Calculated properties

r2SCAN gives Li at the Au position (next to 5 Au, 4 Ca and 1 Sc) in Au₄CaSc (P4/mmm, no. 123) (substituted fraction x = 1/16) a substitution energy E_sub of 0.4 eV. r2SCAN predicts that Au substituting for Ge in Y5Ge3 (P63/mcm) (1 in 12) has a substitution energy E_sub of 0.9 eV. r2SCAN+SOC gives In substituting for Al in Rh6Al2B (Fm-3m) (1 in 8) a substitution energy E_sub of 0.8 eV. MACE-MPA-0 (machine-learned potential) gives Zr substituting for Sc in ScTiMn4 (F-43m) (1 in 4) a substitution energy E_sub of -0.1 eV. LDA predicts that Si at the C position (5-fold site) in dimagnesium tricarbide (C2/m, no. 12) (substituted fraction x = 1/36) (remark: doubtful: it includes the strain energy of another functional's geometry) has a substitution energy E_sub of 2.2 eV. BEEF-vdW gives Mn at the Ru position in Al₄Cu₂Ir₂Ru (C2, no. 5) (substituted fraction x = 1/4) (remark: doubtful: it includes the strain energy of another functional's geometry) a substitution energy E_sub of -0.8 eV. PBEsol gives Na substituting for Sr in SrLaPd2As2 (P-3m1) (1 in 4) a substitution energy E_sub of 2.0 eV. N12 predicts that Cu at the Rh position in CoHfInRh (I-4m2, no. 119) (substituted fraction x = 1/8) (remark: doubtful: it includes the strain energy of another functional's geometry) has a substitution energy E_sub of 1.3 eV. vdW-DF2 gives Sc substituting for Zn in Cu2ZnSnS4 (I-4) (1 in 4) (remark: doubtful: it includes the strain energy of another functional's geometry) a substitution energy E_sub of -2.5 eV. HSE06 predicts that Li at the Zn position (site 3 of 3) in CuGa₃La₂Zn₄ (C222, no. 21) (substituted fraction x = 1/12) has a substitution energy E_sub of 0.5 eV. r2SCAN predicts that Mg substituting for Sn in Cu4SnSb (F-43m) (1 in 4) has a substitution energy E_sub of -1.4 eV. r2SCAN gives Cd at the Sn position (site 1 of 3) in CaNb₆Sn₆ (P6/mmm, no. 191) (substituted fraction x = 1/12) a substitution energy E_sub of 1.5 eV. MACE-MPA-0 (machine-learned potential) gives Cd at the Zn position in BeP₄Si₂Zn (I-4, no. 82) (substituted fraction x = 1/5) a substitution energy E_sub of 0.8 eV. PBEsol predicts that Pd at the Rh position in CrRh (P4/mmm, no. 123) (substituted fraction x = 1/16) has a substitution energy E_sub of 0.4 eV. MACE-MPA-0 (machine-learned potential) predicts that Pd at the Rh position in MnRh₂S₄ (I4₁/amd, no. 141) (substituted fraction x = 1/8) has a substitution energy E_sub of 0.5 eV. PBEsol predicts that Si at the Ge position in CuGdGe (P6₃/mmc, no. 194) (substituted fraction x = 1/8) has a substitution energy E_sub of 0.1 eV. HSE06 predicts that Rh at the Sn position in stannite copper cadmium tin selenide (I-42m, no. 121) (substituted fraction x = 1/4) (remark: doubtful: it includes the strain energy of another functional's geometry) has a substitution energy E_sub of 2.0 eV. PET-OMat-S (machine-learned potential) predicts that Ni at the Rh position in Cu₆PtRh (P4/mmm, no. 123) (substituted fraction x = 1/4) has a substitution energy E_sub of -0.1 eV. TM predicts that Te at the Zn position in ilmenite-type zinc metagermanate (R-3, no. 148) (substituted fraction x = 1/8) (remark: doubtful: it includes the strain energy of another functional's geometry) has a substitution energy E_sub of 5.1 eV. PBEsol gives Bi at the Se position in AsCuGa₂Se₂ (I-4m2, no. 119) (substituted fraction x = 1/10) a substitution energy E_sub of 1.8 eV. PBEsol predicts that Na at the Sr position in AgAuO₄Sr₂ (C2/m, no. 12) (substituted fraction x = 1/6) has a substitution energy E_sub of 3.9 eV. PBEsol predicts that Au substituting for In in InTe (Fm-3m) (1 in 16) has a substitution energy E_sub of 0.5 eV. LDA gives Sb substituting for Se in P2Se (P21/m) (1 in 8) (remark: doubtful: it includes the strain energy of another functional's geometry) a substitution energy E_sub of 0.6 eV. PBEsol gives Bi at the Sb position in LaNiRhSbSn (Cmme, no. 67) (substituted fraction x = 1/6) a substitution energy E_sub of 1.0 eV.